Simulation summary

When F1 H1 K2 (P4/mmm, no. 123) ((110) biaxial strain, ε = +3%) is calculated with DFT-PBEsol, the theoretical band gap is 3.75 eV.